## CaHe<sub>2</sub>ZrF<sub>6</sub> in #225
r2SCAN results
remark: doubtful
m<sub>h</sub>* (harmonic average over directions): 4.638 m₀

## zircon-type ScVO<sub>4</sub>(110), film 9.6 angstroms in thickness
PET-OMat-S (machine-learned potential) results
surface energy γ: 0.66 J/m2

## Ru<sub>4</sub>FeGa<sub>5</sub>(110) in #123, film 4.2 angstroms in thickness
r2SCAN results
remark: doubtful
surface energy γ: 1.64 J/m2

## ordered Si<sub>0.5</sub>Ge<sub>0.5</sub>(001) in #12, film thickness: 13.4 Å, termination: H
PBEsol results
remark: doubtful: the cell's symmetry or starting geometry may have kept it from a lower structure
ionisation energy: 4.63 eV

## Sr<sub>2</sub>Au in #58
HSE06 results
remark: doubtful: it includes the strain energy of another functional's geometry
enthalpy of formation: -0.52 eV per atom

## Rh2AgZn3 in Cmmm, (010) surface, 12.7 Å film
PET-MAD-S 1.6 (machine-learned potential) results
surface energy γ: 1.65 J/m2

## Co<sub>3</sub>NiCu<sub>6</sub> in #5
HSE06 results
electronic DOS in a window of about ±0.4 eV centered on the Fermi energy: 0.256 states/eV per atom
spin polarization near the Fermi level: -18.32 %
maximum site-projected spin moment: 2.155 μ_B

## MgNi<sub>4</sub>Ga<sub>3</sub> in #166
r2SCAN+SOC results
electronic DOS in a window of about ±0.4 eV centered on the Fermi energy: 0.466 states/eV per atom

## Ta<sub>3</sub>Nb<sub>4</sub>Fe in #123, neutral point defect v<sub>Nb</sub> (8-fold site), 32-atom supercell
PBEsol results
electronic DOS in a window of about ±0.4 eV centered on the Fermi energy: 1.053 states/eV per atom
spin polarization near the Fermi level: 3.57 %
maximum site-projected spin moment: 1.093 μ_B

## BeCdSe<sub>2</sub> in #122, point defect B<sub>Be</sub>, substituted fraction x = 1/8
PBEsol results
substitution energy E<sub>sub</sub>: 3.29 eV

## ordered Sc<sub>2</sub>AgIn<sub>0.5</sub>Al<sub>0.5</sub> in #166
HSE06 results
electronic DOS in a window of about ±0.4 eV centered on the Fermi energy: 0.495 states/eV per atom

## MgCu<sub>2</sub>SiS<sub>4</sub> in #31, point defect Se<sub>Mg</sub>, substituted fraction x = 1/4
r2SCAN+rVV10 results
calculated maximum gap around the Fermi energy: 1.228 eV
calculated ε(lowest unoccupied) − ε(highest occupied): 1.228 eV
lab value: undoped MgCu2SiS4 (orthorhombic, Pmn21): band gap 3.2 eV